{"compound": "cyclo-CH2CH2CH2CH2CHCH adsorption structure on Ti5Si3(0001) with Si/Ti surface termination", "method": "rev-vdW-DF2", "remark": "the program warned about an electronic state", "shortest bond from adsorbate C to surface Ti [Å]": 2.17, "shortest bond from adsorbate H to surface Ti [Å]": 1.96, "shortest bond from adsorbate C to surface Si [Å]": 2.37, "longest C-C bond length within the adsorbate [Å]": 1.54}
{"compound": "ZnEt2 adsorbed on fluorinated anatase TiO2(001), with 4.7 terminal F per nm²", "system": "coverage 0.78 per nm², intact", "method": "r2SCAN+rVV10", "remark": "the real surface's reconstruction is left out", "shortest bond from adsorbate C to surface Ti [Å]": 2.30, "shortest bond from adsorbate Zn to surface O [Å]": 2.06, "largest change in Zn-C bond length on adsorption [Å]": 0.154, "largest change in C-H bond length on adsorption [Å]": 0.012, "largest change in C-C bond length on adsorption [Å]": -0.011}